Relaxed structures from a DFT study of OH on S's site in free-standing monolayer GeS (puckered)

They can include metastable forms and reference structures, such as a clean host or a free molecule. Learned potentials proposed many of the starting structures, and made any amorphous part.

A slab (Ge50HOS49, charge +1), relaxed in HSE06:
101
Lattice="17.7165 0 0 0 23.2662 0 0 0 19" pbc="T T F"
Ge 0.009 4.659 7.735
Ge 14.124 0.003 7.807
Ge 0.058 0.182 7.841
Ge 3.576 4.632 7.833
Ge 14.15 4.634 7.832
Ge 3.572 23.226 7.797
Ge 10.595 0 7.871
Ge 7.095 4.592 7.879
Ge 10.625 4.587 7.875
Ge 3.568 9.25 7.934
Ge 14.155 9.245 7.93
Ge 0.004 9.255 7.915
Ge 0.01 18.483 7.864
Ge 14.168 18.502 7.887
Ge 7.074 23.247 7.876
S 1.773 3.026 8.005
S 15.956 3.031 7.998
Ge 7.094 9.226 7.958
Ge 10.624 9.225 7.956
Ge 0.002 13.865 7.961
Ge 3.552 13.894 7.982
Ge 7.09 13.919 8.001
Ge 10.627 13.899 7.995
Ge 14.164 13.867 7.968
Ge 3.53 18.605 7.961
Ge 7.086 18.616 7.982
Ge 10.628 18.61 7.974
S 5.308 2.983 8.141
S 12.418 2.974 8.133
S 12.391 21.641 8.147
S 15.99 21.685 8.09
S 8.86 2.969 8.174
S 1.785 7.648 8.193
S 5.321 7.619 8.241
S 12.399 7.618 8.237
S 15.94 7.645 8.189
S 5.317 21.613 8.18
S 8.849 21.646 8.214
S 1.728 21.71 8.171
S 8.859 7.608 8.251
S 1.783 12.282 8.281
S 5.326 12.308 8.311
S 8.854 12.311 8.319
S 12.388 12.283 8.297
S 15.941 12.271 8.273
S 15.941 16.929 8.258
S 1.774 16.962 8.294
S 5.298 17.025 8.316
S 8.866 17.016 8.322
S 12.403 16.987 8.312
O 0.012 0.972 9.581
S 3.454 0.682 10.073
S 14.278 0.676 10.067
S 0.004 5.271 10.065
Ge 15.966 20.698 10.087
S 7.049 0.7 10.171
S 10.668 0.695 10.168
Ge 1.517 2.149 10.228
Ge 16.231 2.152 10.21
S 10.644 5.247 10.186
S 14.197 5.249 10.151
S 3.524 5.251 10.152
S 7.082 5.252 10.191
S 0.003 9.924 10.229
S 3.549 9.931 10.245
S 14.173 9.923 10.241
S 0.019 19.343 10.193
S 3.499 19.414 10.242
S 14.175 19.378 10.219
S 7.089 9.93 10.262
S 10.627 9.926 10.261
S 3.541 14.639 10.283
S 10.633 14.65 10.295
S 14.175 14.601 10.273
S 17.714 14.596 10.267
S 7.084 14.678 10.295
S 7.078 19.377 10.266
S 10.656 19.408 10.253
Ge 5.248 2.312 10.441
Ge 12.473 2.309 10.43
Ge 8.853 2.295 10.478
Ge 1.759 6.87 10.467
Ge 5.299 6.852 10.522
Ge 8.863 6.852 10.532
Ge 12.422 6.851 10.517
Ge 15.964 6.869 10.463
Ge 5.316 21.009 10.506
Ge 8.842 21.001 10.532
Ge 1.796 21.067 10.469
Ge 12.361 21.082 10.465
Ge 1.773 11.525 10.572
Ge 5.317 11.531 10.596
Ge 8.859 11.529 10.603
Ge 12.402 11.522 10.586
Ge 15.947 11.52 10.567
Ge 1.758 16.201 10.597
Ge 12.417 16.21 10.612
Ge 15.947 16.184 10.575
Ge 5.301 16.265 10.609
Ge 8.865 16.27 10.614
H 16.008 21.661 11.265

A slab (Ge50HOS49, charge +1), relaxed in HSE06:
101
Lattice="17.7165 0 0 0 23.2662 0 0 0 19" pbc="T T F"
Ge 17.637 4.767 7.877
Ge 3.533 23.092 7.853
Ge 14.192 23.202 7.948
Ge 17.713 23.228 7.868
S 1.769 3.117 7.996
Ge 7.14 4.643 7.992
Ge 10.635 4.621 8.003
Ge 14.123 4.667 7.968
Ge 3.634 4.755 7.953
Ge 3.57 9.281 8.049
Ge 17.704 9.294 8.037
Ge 7.074 23.246 8.012
Ge 10.641 23.247 8.027
S 15.949 3.073 8.123
Ge 7.107 9.245 8.079
Ge 10.628 9.24 8.089
Ge 14.143 9.271 8.06
Ge 3.554 13.878 8.093
Ge 7.097 13.885 8.111
Ge 10.626 13.889 8.116
Ge 14.158 13.886 8.103
Ge 17.712 13.881 8.089
Ge 3.537 18.503 8.054
Ge 7.085 18.548 8.088
Ge 14.183 18.543 8.079
Ge 17.711 18.496 8.05
Ge 10.628 18.574 8.099
S 5.311 3.05 8.217
S 8.869 2.998 8.292
S 12.414 3.005 8.266
S 5.321 7.632 8.348
S 1.777 7.674 8.292
S 15.933 7.665 8.312
S 1.725 21.601 8.299
S 5.308 21.604 8.334
S 12.416 21.631 8.341
S 8.863 7.617 8.377
S 12.401 7.628 8.369
S 1.775 12.273 8.39
S 5.328 12.274 8.41
S 8.862 12.276 8.428
S 12.391 12.277 8.422
S 15.934 12.278 8.398
S 1.771 16.905 8.388
S 5.319 16.937 8.412
S 15.934 16.918 8.401
S 8.861 16.968 8.437
S 12.4 16.973 8.433
S 8.846 21.664 8.373
S 16.002 21.661 8.373
O 0.084 0.997 9.63
Ge 1.594 1.973 9.9
S 3.413 0.716 10.158
S 14.297 0.734 10.208
S -0.001 5.316 10.196
S 10.67 0.73 10.314
S 7.019 0.766 10.294
Ge 16.212 2.189 10.328
S 3.52 5.291 10.262
S 7.079 5.27 10.311
S 10.642 5.271 10.32
S 14.196 5.275 10.29
S -0.001 9.933 10.349
S 0.003 19.26 10.343
S 3.521 19.289 10.345
S 3.545 9.929 10.358
S 7.087 9.921 10.383
S 10.63 9.923 10.393
S 14.173 9.932 10.37
S 3.546 14.593 10.392
S 7.089 14.613 10.409
S 10.63 14.623 10.412
S 14.167 14.606 10.402
S 17.714 14.59 10.389
S 7.073 19.33 10.377
S 14.197 19.334 10.366
S 10.634 19.359 10.382
Ge 5.283 2.423 10.512
Ge 8.874 2.333 10.601
Ge 12.474 2.344 10.569
Ge 1.756 6.935 10.563
Ge 5.313 6.894 10.63
Ge 15.944 6.915 10.59
Ge 1.749 20.867 10.623
Ge 8.868 6.879 10.66
Ge 12.415 6.88 10.652
Ge 1.772 11.541 10.68
Ge 5.318 11.535 10.698
Ge 8.859 11.531 10.716
Ge 12.4 11.536 10.711
Ge 15.943 11.543 10.687
Ge 1.77 16.193 10.695
Ge 5.31 16.205 10.713
Ge 8.857 16.224 10.731
Ge 12.405 16.221 10.727
Ge 15.946 16.201 10.704
Ge 5.285 20.897 10.653
Ge 15.984 20.891 10.678
Ge 8.848 20.95 10.678
Ge 12.423 20.955 10.655
H 1.366 2.811 11.147

A slab (Ge50HOS49, net moment 1 μB), relaxed in HSE06:
101
Lattice="17.7165 0 0 0 23.2662 0 0 0 19" pbc="T T F"
Ge 0.148 23.131 8.013
Ge 3.605 23.105 8.012
Ge 0.002 13.885 8.137
Ge 3.55 13.89 8.132
Ge 7.093 13.899 8.144
Ge 10.636 13.892 8.149
Ge 14.173 13.885 8.148
Ge 0.006 18.517 8.102
Ge 3.575 18.515 8.093
Ge 7.122 18.535 8.12
Ge 10.663 18.566 8.15
Ge 7.124 23.186 8.116
Ge 3.507 4.597 8.182
Ge 7.076 4.595 8.179
Ge 10.629 4.591 8.224
Ge 14.136 4.617 8.231
Ge 17.635 4.589 8.23
Ge 3.529 9.219 8.171
Ge 7.061 9.221 8.175
Ge 17.714 9.243 8.17
Ge 10.592 9.258 8.169
Ge 14.157 9.262 8.171
Ge 14.206 18.561 8.15
Ge 10.657 23.237 8.19
Ge 14.218 0.027 8.259
S 1.844 21.462 8.286
S 1.719 2.988 8.426
S 5.288 2.988 8.433
S 1.776 12.286 8.449
S 1.786 16.922 8.404
S 5.35 16.92 8.421
S 8.901 16.943 8.443
S 15.948 16.922 8.434
S 5.379 21.535 8.372
S 8.9 21.595 8.438
S 8.847 2.988 8.493
S 1.754 7.623 8.496
S 5.292 7.611 8.499
S 8.836 7.63 8.492
S 12.372 7.666 8.473
S 15.931 7.655 8.484
S 5.322 12.291 8.451
S 8.86 12.293 8.458
S 12.4 12.28 8.461
S 15.945 12.281 8.456
S 12.436 16.964 8.462
S 12.456 21.648 8.485
S 16.017 21.689 8.525
S 12.397 2.994 8.574
S 15.879 3.01 8.672
O 0.439 0.49 9.884
S 3.533 0.561 10.299
H 17.299 0.685 10.31
S 7.053 0.629 10.413
S 0.013 14.616 10.427
S 3.556 14.623 10.421
S 7.104 14.625 10.436
S 10.648 14.623 10.441
S 14.184 14.61 10.441
S 0.039 19.231 10.394
S 3.572 19.245 10.386
S 7.116 19.256 10.411
S 10.667 19.288 10.44
S 14.224 19.298 10.447
S 10.594 0.644 10.489
S 3.509 5.273 10.487
S 7.059 5.289 10.479
S 10.608 5.338 10.506
S 17.69 5.332 10.51
S 14.133 5.406 10.506
S -0.001 9.977 10.459
S 3.538 9.973 10.455
S 7.074 9.972 10.459
S 10.612 9.978 10.463
S 14.164 9.976 10.466
S 14.153 0.643 10.576
Ge 1.596 1.967 10.587
Ge 1.808 20.856 10.62
Ge 5.255 2.208 10.699
Ge 1.773 11.584 10.749
Ge 5.308 11.581 10.749
Ge 1.785 16.228 10.71
Ge 5.33 16.229 10.722
Ge 8.877 16.232 10.738
Ge 15.958 16.217 10.732
Ge 5.342 20.86 10.683
Ge 8.879 20.88 10.732
Ge 8.818 2.236 10.775
Ge 1.762 6.913 10.795
Ge 5.282 6.882 10.792
Ge 8.818 6.917 10.79
Ge 12.354 6.994 10.781
Ge 15.933 6.977 10.789
Ge 8.842 11.584 10.756
Ge 12.389 11.582 10.76
Ge 15.943 11.582 10.756
Ge 12.422 16.223 10.752
Ge 16.021 20.846 10.783
Ge 12.438 20.905 10.763
Ge 12.401 2.245 10.869
Ge 15.71 2.45 10.988

A slab (Ge50HOS49, net moment 1 μB), relaxed in HSE06:
101
Lattice="17.7165 0 0 0 23.2662 0 0 0 19" pbc="T T F"
Ge 0.001 22.865 7.915
Ge 0 18.472 8.332
Ge 3.472 23.168 8.323
Ge 14.245 23.167 8.323
Ge 3.564 4.636 8.413
Ge 7.084 4.566 8.448
Ge 10.633 4.566 8.449
Ge 14.153 4.636 8.414
Ge 0 4.702 8.379
Ge 0 13.884 8.44
Ge 3.558 18.519 8.392
Ge 7.088 18.544 8.432
Ge 10.629 18.544 8.432
Ge 14.159 18.519 8.393
Ge 7.071 23.225 8.401
Ge 10.647 23.225 8.401
Ge 7.101 9.243 8.483
Ge 10.616 9.243 8.483
Ge 0 9.274 8.456
Ge 3.564 9.264 8.467
Ge 14.153 9.264 8.468
Ge 3.558 13.888 8.457
Ge 7.094 13.893 8.479
Ge 10.623 13.893 8.479
Ge 14.159 13.888 8.457
S 1.795 21.422 8.509
S 15.922 21.422 8.509
S 5.288 2.974 8.715
S 8.859 2.956 8.744
S 12.429 2.974 8.716
S 1.752 3.075 8.679
S 15.965 3.075 8.679
S 1.779 7.666 8.75
S 1.794 16.894 8.686
S 15.923 16.894 8.687
S 5.291 21.621 8.681
S 8.859 21.625 8.699
S 12.427 21.62 8.682
S 5.325 7.642 8.771
S 8.858 7.621 8.786
S 12.392 7.642 8.772
S 15.937 7.666 8.75
S 1.779 12.283 8.761
S 5.328 12.282 8.781
S 8.859 12.283 8.792
S 12.389 12.282 8.782
S 15.938 12.283 8.762
S 5.333 16.925 8.755
S 8.859 16.947 8.769
S 12.384 16.925 8.756
H 0 0.872 9.881
S 3.369 0.645 10.612
S 14.348 0.645 10.612
S 0 19.208 10.609
S 7.047 0.642 10.705
S 10.67 0.642 10.705
O 0 1.421 10.705
S 0 5.344 10.701
S 3.544 5.32 10.722
S 7.079 5.269 10.746
S 10.637 5.269 10.746
S 14.173 5.32 10.723
S 0 14.624 10.723
S 3.546 14.618 10.744
S 14.171 14.618 10.745
S 3.524 19.281 10.679
S 7.075 19.318 10.706
S 10.642 19.318 10.707
S 14.194 19.28 10.68
S 0 9.969 10.754
S 3.547 9.966 10.764
S 7.09 9.956 10.779
S 10.627 9.956 10.779
S 14.17 9.966 10.765
S 7.091 14.622 10.77
S 10.626 14.622 10.771
Ge 1.721 20.873 10.844
Ge 15.996 20.873 10.844
Ge 5.213 2.202 10.988
Ge 8.858 2.234 11.031
Ge 12.503 2.202 10.988
Ge 1.705 2.415 10.982
Ge 16.011 2.415 10.982
Ge 1.783 6.939 11.037
Ge 15.935 6.939 11.037
Ge 1.774 16.237 10.998
Ge 15.943 16.237 10.998
Ge 5.281 20.91 10.979
Ge 8.859 20.922 10.996
Ge 12.437 20.909 10.98
Ge 5.327 6.902 11.056
Ge 8.858 6.867 11.068
Ge 12.39 6.903 11.057
Ge 1.774 11.578 11.057
Ge 5.322 11.569 11.075
Ge 8.858 11.565 11.085
Ge 12.395 11.569 11.076
Ge 15.943 11.578 11.057
Ge 5.315 16.23 11.051
Ge 8.858 16.235 11.065
Ge 12.402 16.229 11.052

A slab (Ge50HOS49, charge -1), relaxed in r2SCAN+rVV10:
101
Lattice="17.6653 0 0 0 23.0312 0 0 0 19" pbc="T T F"
S 1.603 3.403 7.86
Ge 17.579 22.829 7.924
Ge 17.466 4.974 7.957
Ge 14.104 22.839 8.049
S 15.811 3.198 8.127
Ge 13.976 4.714 8.082
Ge 10.47 4.573 8.204
Ge 3.642 4.651 8.184
Ge 10.592 22.845 8.247
Ge 6.915 4.407 8.321
Ge 7.076 22.725 8.28
S 12.296 3.013 8.376
Ge 3.548 9.26 8.407
Ge 10.508 9.256 8.43
Ge 14.043 9.329 8.401
Ge 17.647 9.299 8.363
Ge 0.014 18.336 8.437
Ge 10.646 18.272 8.43
Ge 14.16 18.28 8.404
S 8.776 2.9 8.533
Ge 7.023 9.235 8.453
Ge 0.015 13.807 8.507
Ge 10.587 13.838 8.54
Ge 14.127 13.78 8.494
Ge 3.54 13.856 8.55
S 12.381 21.267 8.549
S 15.874 21.285 8.512
Ge 3.399 0.123 8.64
S 1.756 7.661 8.568
S 12.296 7.676 8.635
S 15.827 7.733 8.579
Ge 7.042 13.885 8.568
Ge 7.12 18.448 8.572
Ge 3.53 18.517 8.561
S 5.148 2.816 8.696
S 5.272 7.617 8.687
S 8.768 7.608 8.674
S 5.423 21.113 8.672
S 8.919 21.22 8.691
S 1.689 21.414 8.675
S 1.786 12.213 8.798
S 5.295 12.246 8.843
S 12.344 12.186 8.782
S 15.912 12.181 8.766
S 8.792 12.256 8.829
S 8.888 16.693 8.773
S 12.425 16.677 8.783
S 15.928 16.702 8.759
S 1.8 16.808 8.836
S 5.276 16.889 8.857
O 17.513 0.991 9.489
Ge 1.605 1.761 9.541
S 14.24 0.726 10.235
Ge 16.197 2.176 10.289
S 17.591 5.292 10.339
S 14.091 5.258 10.43
S 10.707 0.659 10.492
S 3.42 5.203 10.506
S 10.553 5.221 10.523
S 7.18 0.554 10.552
S 6.997 5.183 10.6
Ge 12.461 2.297 10.661
S 17.657 9.849 10.699
S 3.513 9.855 10.737
S 14.099 9.876 10.733
S 10.72 19.025 10.711
S 14.183 19.096 10.672
S 17.625 19.097 10.698
Ge 8.88 2.19 10.826
H 1.385 2.624 10.81
Ge 1.692 6.839 10.821
Ge 15.847 6.858 10.819
S 7.037 9.87 10.771
S 10.55 9.882 10.751
S 14.165 14.419 10.802
S 0.015 14.469 10.812
S 3.534 14.531 10.846
S 10.626 14.457 10.842
S 3.48 19.28 10.844
Ge 5.211 6.76 10.938
Ge 8.768 6.783 10.928
Ge 12.32 6.819 10.879
S 7.054 14.579 10.863
S 7.21 18.942 10.86
Ge 12.414 20.697 10.89
Ge 15.905 20.738 10.863
S 3.779 0.183 10.976
Ge 5.313 1.975 11.042
Ge 15.893 11.456 11.049
Ge 8.905 20.582 11.03
Ge 1.651 20.809 10.993
Ge 5.353 20.898 10.985
Ge 1.752 11.453 11.071
Ge 5.27 11.465 11.106
Ge 8.794 11.489 11.102
Ge 12.33 11.484 11.068
Ge 12.405 16.042 11.098
Ge 1.757 16.121 11.12
Ge 15.906 16.062 11.071
Ge 5.286 16.195 11.14
Ge 8.874 16.168 11.086

A slab (Ge50HOS49, charge -1), relaxed in r2SCAN+rVV10:
101
Lattice="17.6653 0 0 0 23.0312 0 0 0 19" pbc="T T F"
Ge 3.53 18.302 7.889
Ge 17.657 18.313 7.908
Ge 0.094 22.943 7.932
Ge 3.549 22.886 7.896
Ge 0.03 9.172 8.031
Ge 3.548 13.762 7.954
Ge 7.073 13.783 7.979
Ge 10.596 13.781 7.997
Ge 14.115 13.763 7.984
Ge 17.661 13.752 7.957
Ge 7.066 18.375 7.951
Ge 10.611 18.45 8.022
Ge 14.152 18.427 8.022
Ge 7.058 22.918 7.998
Ge 3.521 4.526 8.136
Ge 14.074 4.567 8.125
Ge 3.556 9.104 8.055
Ge 7.067 9.084 8.079
Ge 10.543 9.159 8.074
Ge 14.106 9.182 8.051
S 1.784 21.261 8.136
Ge 14.153 0.015 8.223
Ge 7.14 4.477 8.202
Ge 17.594 4.547 8.157
S 1.757 16.69 8.185
S 5.303 16.713 8.207
S 15.874 16.736 8.242
S 5.292 21.28 8.199
S 8.801 21.288 8.234
Ge 10.569 23.012 8.191
Ge 10.681 4.434 8.338
S 1.774 12.155 8.264
S 5.318 12.161 8.281
S 8.833 12.177 8.308
S 12.35 12.157 8.307
S 15.884 12.151 8.28
S 8.862 16.792 8.26
S 12.382 16.825 8.304
S 12.397 21.387 8.348
S 15.964 21.413 8.334
S 1.711 2.944 8.372
S 5.296 2.922 8.403
S 1.769 7.538 8.389
S 5.301 7.49 8.427
S 8.832 7.505 8.442
S 12.324 7.595 8.393
S 15.907 7.606 8.36
S 8.881 2.87 8.585
S 15.82 3.005 8.572
S 12.498 2.938 8.803
O 0.368 0.473 9.822
S 3.47 0.496 10.199
H 17.17 0.718 10.238
S 3.537 14.462 10.243
S 17.663 14.454 10.247
S 0.028 18.975 10.195
S 3.511 18.992 10.185
S 7.04 19.018 10.236
S 6.966 0.491 10.32
S 0.012 9.912 10.317
S 3.54 9.894 10.324
S 7.061 9.889 10.345
S 14.126 9.904 10.341
S 7.072 14.502 10.267
S 10.604 14.504 10.284
S 14.127 14.472 10.275
S 10.601 19.109 10.314
S 14.186 19.095 10.321
S 3.506 5.204 10.438
S 17.647 5.302 10.44
S 14.136 5.459 10.392
S 10.576 9.909 10.358
S 10.503 0.355 10.473
Ge 1.551 1.924 10.537
S 7.061 5.211 10.489
Ge 1.766 16.07 10.503
Ge 5.291 16.1 10.518
Ge 15.904 16.075 10.542
Ge 1.764 20.605 10.455
Ge 5.275 20.604 10.508
S 14.257 0.35 10.561
Ge 5.226 2.087 10.649
S 10.613 5.303 10.57
Ge 1.782 11.516 10.578
Ge 5.301 11.505 10.591
Ge 8.811 11.515 10.619
Ge 12.353 11.512 10.618
Ge 15.903 11.513 10.593
Ge 8.835 16.124 10.556
Ge 12.377 16.104 10.585
Ge 15.989 20.645 10.605
Ge 8.81 20.727 10.552
Ge 12.387 20.733 10.632
Ge 5.283 6.803 10.737
Ge 1.773 6.863 10.703
Ge 12.345 6.993 10.722
Ge 15.928 6.993 10.683
Ge 8.86 1.948 10.832
Ge 8.805 6.858 10.767
Ge 15.612 2.37 10.882
Ge 13.042 2.358 11.111

A slab (Ge50HOS49, charge -1), relaxed in r2SCAN+rVV10:
101
Lattice="17.6653 0 0 0 23.0312 0 0 0 19" pbc="T T F"
Ge 0.232 0.431 7.943
S 16.113 21.874 7.916
Ge 3.663 0.002 7.987
Ge 14.056 0.04 8.058
Ge 0.041 4.75 8.109
Ge 0.035 18.213 8.12
Ge 3.651 4.744 8.236
Ge 14.134 4.677 8.227
Ge 3.523 18.339 8.231
Ge 7.199 22.972 8.151
S 15.95 3.092 8.293
S 1.848 3.171 8.315
Ge 7.172 4.636 8.278
Ge 10.648 4.634 8.294
Ge 10.574 18.102 8.304
Ge 7.065 18.283 8.332
S 1.789 21.584 8.274
Ge 10.788 22.818 8.264
Ge -0.001 9.239 8.413
Ge 3.559 9.203 8.42
Ge 14.118 9.274 8.45
Ge 3.522 13.701 8.434
Ge 17.655 13.757 8.439
S 5.386 21.395 8.394
S 8.915 2.991 8.527
S 12.418 3.028 8.5
S 5.373 3.059 8.457
Ge 7.077 9.229 8.48
Ge 10.618 9.271 8.488
Ge 7.009 13.679 8.454
Ge 14.111 13.888 8.532
S 8.912 21.327 8.534
S 1.771 7.607 8.637
Ge 10.52 13.831 8.559
S 1.809 16.683 8.58
Ge 14.17 18.493 8.6
S 5.319 7.58 8.691
S 8.87 7.637 8.725
S 12.379 7.639 8.726
S 15.885 7.643 8.655
S 1.747 12.122 8.743
S 12.199 16.451 8.683
S 8.722 16.625 8.74
S 5.25 16.751 8.673
S 15.906 16.753 8.67
S 12.554 21.238 8.674
S 5.247 12.076 8.784
S 8.757 12.084 8.765
S 15.871 12.206 8.79
S 12.358 12.26 8.807
Ge 15.75 20.286 9.64
O 0.117 1.062 9.791
S 3.522 0.71 10.268
S 14.333 0.694 10.335
S 0.053 19.236 10.294
S 7.109 0.673 10.439
S 3.46 19.267 10.449
S 10.731 0.644 10.511
Ge 16.26 2.15 10.486
Ge 1.588 2.173 10.499
S 0.018 5.242 10.468
S 3.554 5.224 10.581
S 7.118 5.239 10.608
S 10.648 5.239 10.621
S 14.191 5.218 10.568
S 10.505 18.989 10.568
S 7.005 19.131 10.576
Ge 1.714 20.927 10.579
Ge 5.31 2.281 10.72
S 3.501 9.79 10.745
S 17.653 9.842 10.733
S 6.942 14.41 10.746
S 0.018 14.484 10.71
S 3.49 14.462 10.715
Ge 5.288 20.802 10.722
Ge 8.926 2.225 10.803
Ge 12.532 2.254 10.775
S 7.037 9.798 10.796
S 10.606 9.919 10.796
S 14.13 9.901 10.76
S 14.143 14.586 10.827
Ge 8.842 20.661 10.839
H 15.58 21.244 10.84
Ge 1.773 6.823 10.899
Ge 15.937 6.832 10.909
S 10.44 14.3 10.863
Ge 1.756 16.108 10.912
Ge 5.328 6.824 10.961
Ge 8.878 6.842 10.984
Ge 12.424 6.819 10.976
Ge 1.759 11.431 11.04
Ge 5.244 16.07 10.984
Ge 12.27 16.187 10.991
Ge 15.94 16.167 10.993
S 13.875 18.575 10.951
Ge 12.377 20.401 11.027
Ge 5.266 11.393 11.083
Ge 8.786 11.499 11.065
Ge 12.368 11.544 11.084
Ge 15.907 11.488 11.064
Ge 8.755 15.961 11.066

A slab (Ge50HOS49, charge -2, net moment 1 μB), relaxed in r2SCAN+rVV10:
101
Lattice="17.6653 0 0 0 23.0312 0 0 0 19" pbc="T T F"
S 1.781 3.704 7.617
Ge 17.399 4.894 8.144
Ge 3.819 4.865 8.195
Ge 14.158 4.506 8.33
Ge 14.096 22.679 8.31
Ge 17.588 0.074 8.44
Ge 7.053 4.482 8.361
Ge 10.613 4.536 8.359
Ge 7.064 22.693 8.381
Ge 10.581 22.772 8.447
Ge 3.484 0.083 8.596
S 5.227 2.947 8.64
S 8.854 2.916 8.626
S 12.371 2.92 8.6
S 15.987 2.998 8.557
Ge 3.562 9.325 8.61
Ge 17.65 9.326 8.596
S 15.756 21.042 8.639
S 1.775 7.706 8.737
Ge 7.098 9.316 8.673
Ge 10.6 9.281 8.66
Ge 14.099 9.328 8.655
Ge 10.587 18.223 8.712
Ge 0.003 18.401 8.655
Ge 14.097 18.352 8.709
Ge 3.513 18.477 8.74
S 5.327 7.716 8.842
S 8.837 7.663 8.849
S 12.368 7.669 8.848
S 15.872 7.731 8.815
Ge 14.133 13.847 8.799
Ge 0.003 13.856 8.782
Ge 3.537 13.865 8.805
Ge 7.049 13.871 8.835
Ge 7.084 18.393 8.791
S 5.419 21.071 8.779
S 12.293 21.162 8.808
S 1.71 21.452 8.751
Ge 10.592 13.866 8.85
S 8.866 21.185 8.874
Ge 1.706 1.917 9.043
S 15.904 16.775 9.01
S 1.772 12.243 9.052
S 5.292 12.237 9.084
S 12.368 12.235 9.078
S 15.909 12.231 9.053
S 8.81 12.252 9.095
S 8.824 16.645 9.078
S 12.361 16.65 9.077
S 1.779 16.802 9.052
S 5.258 16.836 9.083
O 17.185 0.367 10.216
H 1.443 2.674 10.374
S 14.116 0.566 10.532
S 0.033 5.243 10.51
S 3.495 5.223 10.543
S 7.107 0.616 10.605
S 10.625 0.624 10.675
S 7.059 5.208 10.666
S 10.613 5.202 10.676
S 14.162 5.2 10.652
Ge 16.246 1.78 10.828
S 3.681 0.382 10.898
Ge 8.839 2.196 10.922
Ge 12.442 2.182 10.891
S 0.011 9.857 10.938
S 17.649 19.181 10.885
Ge 5.251 2.103 10.994
Ge 1.761 6.821 10.965
Ge 15.932 6.774 11.031
S 3.523 9.857 10.952
S 7.068 9.867 11.006
S 10.597 9.88 10.991
S 14.133 9.875 10.99
S 10.605 18.995 10.98
S 14.102 19.03 10.986
S 3.468 19.286 10.982
Ge 15.844 20.794 10.958
Ge 5.271 6.762 11.056
Ge 8.833 6.771 11.075
Ge 12.395 6.766 11.075
S 0.005 14.527 11.073
S 3.515 14.53 11.097
S 7.019 14.526 11.135
S 14.167 14.493 11.1
S 7.108 18.989 11.068
Ge 1.679 20.932 11.067
Ge 5.319 20.874 11.094
S 10.597 14.439 11.159
Ge 8.837 20.609 11.219
Ge 12.346 20.642 11.154
Ge 1.765 11.459 11.311
Ge 5.285 11.455 11.339
Ge 12.367 11.481 11.343
Ge 15.916 11.461 11.315
Ge 1.756 16.172 11.337
Ge 15.908 16.161 11.316
Ge 8.83 11.479 11.355
Ge 8.831 16.115 11.383
Ge 12.367 16.085 11.379
Ge 5.267 16.177 11.372

A slab (Ge50HOS49, charge -2, net moment 1 μB), relaxed in r2SCAN+rVV10:
101
Lattice="17.6653 0 0 0 23.0312 0 0 0 19" pbc="T T F"
S 1.767 3.359 7.95
Ge 3.703 4.774 7.968
Ge 17.517 4.791 8.022
Ge 14.13 4.529 8.128
Ge 14.072 22.805 8.074
Ge 7.062 4.509 8.17
Ge 10.583 4.518 8.153
Ge 7.025 22.838 8.242
Ge 10.524 22.826 8.191
Ge 17.555 22.945 8.185
S 15.943 3.014 8.342
Ge 10.594 9.23 8.315
Ge 3.56 9.285 8.286
Ge 7.106 9.275 8.315
Ge 14.103 9.265 8.31
Ge 17.646 9.275 8.272
Ge 10.605 18.261 8.282
Ge 14.128 18.302 8.285
S 8.824 2.916 8.441
S 12.36 2.924 8.405
S 5.243 2.989 8.443
Ge 0.014 13.823 8.391
Ge 10.612 13.834 8.39
Ge 14.135 13.789 8.362
Ge 3.535 13.857 8.425
Ge 7.054 13.876 8.421
Ge 0.003 18.36 8.357
Ge 7.091 18.376 8.41
S 15.818 21.185 8.358
S 1.773 7.675 8.476
S 5.333 7.683 8.537
S 15.876 7.67 8.528
Ge 3.524 18.526 8.512
S 12.301 21.226 8.451
S 8.831 7.622 8.562
S 12.361 7.629 8.559
S 12.371 12.177 8.641
S 15.921 12.195 8.648
S 8.862 16.636 8.577
S 12.389 16.671 8.627
S 15.904 16.708 8.617
S 5.325 21.205 8.599
S 8.81 21.225 8.587
S 1.78 12.214 8.671
S 5.299 12.238 8.692
S 8.815 12.251 8.673
S 1.797 16.808 8.729
S 5.245 16.83 8.716
S 1.644 21.302 8.67
Ge 3.354 22.97 8.741
O 17.281 0.505 9.879
Ge 2.323 2.154 9.869
S 14.126 0.557 10.316
S 3.524 5.308 10.334
S 10.602 0.597 10.441
S 14.145 5.223 10.447
S 0.008 5.283 10.372
S 7.011 0.657 10.451
S 7.053 5.236 10.474
S 10.601 5.217 10.461
Ge 16.268 1.835 10.552
S 0.008 9.867 10.599
S 3.538 9.877 10.612
S 7.077 9.898 10.633
S 10.592 9.896 10.625
S 14.132 9.883 10.628
S 10.637 18.98 10.561
S 17.576 19.03 10.617
S 14.121 19.056 10.552
Ge 8.771 2.163 10.741
Ge 12.412 2.157 10.688
Ge 1.76 6.876 10.738
S 14.148 14.438 10.659
S 0.002 14.486 10.688
S 3.525 14.507 10.72
S 7.055 14.548 10.714
S 10.617 14.455 10.683
S 7.166 18.857 10.675
Ge 15.862 20.721 10.698
Ge 4.784 2.238 10.786
H 1.155 2.524 10.835
Ge 5.3 6.846 10.793
Ge 8.834 6.803 10.824
Ge 12.374 6.795 10.817
Ge 15.896 6.831 10.789
S 3.498 19.226 10.804
Ge 12.339 20.646 10.774
Ge 1.768 11.473 10.943
Ge 12.365 11.498 10.93
Ge 15.909 11.474 10.932
Ge 12.381 16.057 10.937
Ge 15.886 16.092 10.923
Ge 8.853 16.169 10.903
Ge 8.808 20.534 10.896
Ge 5.305 20.94 10.94
Ge 5.3 11.488 10.958
Ge 8.838 11.511 10.95
Ge 1.756 16.12 11
Ge 5.285 16.168 10.998
Ge 1.636 20.742 10.969
S 3.718 22.966 11.05
